NaLiSe (No. 216) | DFT (PBE) (remark: without LO-TO splitting) | highest optical phonon frequency at Γ 235 cm^-1
SnZnO2 (P4mm) | DFT-LDA | hole conductivity effective mass (directional harmonic mean) 1.063 m_e
WPt3 (I4/mmm), -0.75% biaxial strain in the (001) plane | DFT (PBE) | lowest q = 0 optical phonon frequency ν_opt (minus sign if imaginary) 103.0 cm^-1
half-Heusler YPtBi, under uniaxial strain of +2% in the [111] direction | optB88-vdW (remark: without LO-TO splitting) | highest optical phonon frequency at Γ 153 cm^-1
ordered In₀.₄Ga₀.₄Al₀.₂As (No. 44), Imm2-type order, 40% pairs of dissimilar atoms | DFT (PBEsol) | a-axis lattice constant 4.117 angstrom | lattice parameter b 4.121 angstrom | lattice constant c 29.28 angstrom | D_calc 5.151 g/cc | mean nearest-neighbour (NN) spacing 2.500 angstrom
Ba3NAs (Pm-3m), +1% uniaxial strain along [111], other dimensions held | DFT (PBEsol) (remark: doubtful: two programs disagree under PBEsol) | lowest q = 0 optical phonon frequency ν_opt (minus sign if imaginary) -221.5 cm^-1
Hf₃SiO₈ (No. 71), ε_biax = -0.75% in the (100) plane | DFT (PBEsol) | cell volume per atom 11.1 Å3/atom
CeOS (F-43m) | DFT (PBE) (remark: doubtful) | static dielectric constant ε0 73.1
ordered MoSSe₀.₅Te₀.₅ (No. 156) | PET-MAD-S 1.6+D3(BJ) (machine-learned potential) (remark: without LO-TO splitting) | highest optical phonon frequency at Γ 418 cm^-1
HfZr2Ta5Si4 (Cmm2) | DFT-LDA | calculated electronic band gap 0.00 eV
Bi5SbSeTe8, sheet, -0.75% uniaxial strain along a shortest lattice vector | DFT (PBEsol) | conduction band minimum below the vacuum level 4.49 eV
HfVO₄ (No. 119), NM calculation | RPBE (remark: doubtful) | N(E) within ~0.4 eV of EF 0.612 states/eV per atom